Simulation summary

| formula | space group | case | functional | remark | result |
|---|---|---|---|---|---|
| gaseous Ru(cod)(CO) | - | name: carbonyl(1,5-cyclooctadiene)ruthenium | ωB97M-V without VV10//ωB97X-D3(BJ) | not checked against measurements | mean static electronic polarizability ⟨α⟩ 21.3 Å³ |
| the reaction Si3H8* + F* → SiH3SiH2SiH2* + HF* on Si-terminated C49-TiSi2(021) (axes a < c < b) | - | - | rev-vdW-DF2 | the surface itself rearranges; a lower path, on which other bonds change too, may exist; a much lower path may exist | TS Si···H distance (bond cleavage) 1.91 angstrom; dTS(H-F), forming bond 1.13 angstrom; modulus of the imaginary harmonic frequency of the transition structure on a rigid slab 679 cm⁻¹; total net Bader charge of the adsorbed species in the TS geometry -0.74 e; ZPE(TS) − ZPE(reactant state) -0.06 eV |
| O adatom on free-standing monolayer GeS (puckered) | - | - | hybrid DFT (HSE06) | the same atoms are lower as another defect; depends on the cell's size; not checked against measurements | binding energy of the free neutral atom to the sheet (positive if bound) 4.39 eV |
| complex of one oxygen vacancy and one added hydrogen atom near the boundary between an amorphous Al₂O₃ film and bixbyite-phase In₂O₃(001) | - | within non-crystalline Al₂O₃, 1.9 Å from interface no. 1 | hybrid DFT (HSE06) | one site in one model; includes a wider rearrangement of the stack; a lower structure may be missing; the passivant doesn't stay bonded at the defect; its depth differs with its charge; not checked against measurements | binding energy (positive if bound) relative to interstitial H 4.9 Å into the amorphous Al2O3 (Fermi level at the VBM of bixbyite In2O3) 0.94 eV; binding energy (positive if bound) relative to interstitial H 4.9 Å into the amorphous Al2O3 (Fermi level at the CBM of bixbyite In2O3) 0.94 eV |
| near-interfacial V_O defect with one N atom added, a-Al₂O₃ on a-In₃GaZn₂O₈ | - | within non-crystalline Al₂O₃, 5.2 Å from interface no. 1 | DFT (r2SCAN) | one site in one model; one charge is only metastable; the same calculation in HSE06 missed its lab check | (0/-1) charge transition level above the VBM of amorphous In₃GaZn₂O₈ 1.20 eV |
| Ta | Im-3m | free-standing 1.87 nm thick (110) film, 8 atomic layers | RPBE on rescaled r²SCAN geometries | not checked against measurements | formation energy per atom relative to the parent bulk crystal at 0 K 0.273 eV per atom; (E − E_bulk)/A at 0 K (A the nominal surface area) 2.22 J m-2 |
| In-doped Ge (Fd-3m, 6.8×10²⁰ cm⁻³, 1.56 at.% substitutional In) | - | periodically repeated neutral dopants, lattice constants fixed at the undoped r2SCAN values, no SOC, L-point conduction band edge | LAK on r²SCAN geometries | not checked against measurements | free-hole count per dopant 1 |
| gas-phase reaction Mo(OEt)4 → MoH(OEt)3 + MeCHO | - | - | ωB97M(2)//ωB97M-V | not checked against measurements; the saddle lies below the separated products | single-step barrier height in enthalpy at 298 K 123.7 kJ/mol |